DFT results

- Mg2AsN3 (space group Cmce): r2SCAN V/N 11.3 Å³ per atom
- NaHS (space group P2₁/m): r2SCAN V/N 17.0 Å³ per atom
- BaZnGe₂O₆ (space group R-3): PBEsol V/N 14.1 Å³ per atom
- RuGa₂ (space group P4/mmm): MACE-MPA-0 (machine-learned potential) V/N 16.7 Å³ per atom
- AgCu₅P (space group P4/mmm), +1.2% biaxial strain in the (100) plane: vdW-DF2 V/N 15.3 Å³ per atom
- V2WO8 (space group P1), P1 order with 30% unlike pairs: PET-OMat-S (machine-learned potential) V/N 13.2 Å³ per atom
- CdZrO₃ (space group R-3): PBEsol V/N 13.2 Å³ per atom
- V₂Ir₃Zn (space group P4/mmm): PET-OMat-S (machine-learned potential) V/N 14.0 Å³ per atom